According to RPBE on rescaled rev-vdW-DF2 geometries, Ni/Si-terminated NiSi(111) with one Si atom in the outermost plane replaced by P (axes b < a < c) (remark: the same calculation in rev-vdW-DF2 missed its lab check on pure metals) has a substitution energy (P taken from gaseous PH3 minus 3/2 H2, Si returned to solid Si) of -0.35 eV and a segregation energy (from the like site 4.9 Å deep, negative if this site is favored) of -0.68 eV.
According to transition-state theory on HSE06-D3(BJ)//r²SCAN+rVV10, (1,3-cyclohexadiene)(p-cymene)ruthenium adsorbed on AlN(0001) with every outermost Al atom capped, 75% by NH2 and 25% by NH3 (1.00 nm² cell, gas at 10 Pa) (remark: not checked against measurements; crowded by its periodic images; the polar slab has an unscreened field) has a log10 of the equilibrium fractional coverage by the intact molecule, ignoring reactions (250 °C) of -5.6.